Computed values

| Crystal | Functional | Remark | ΔE<sub>rxn</sub> (species adsorbed separately) [eV] |
|---|---|---|---|
| splitting of CH<sub>3</sub>C(C)CH* into co-products CH<sub>3</sub>CC* and CH* on the (110) face of molybdenum | optB88-vdW//rev-vdW-DF2 | not checked against measurements | -0.84 |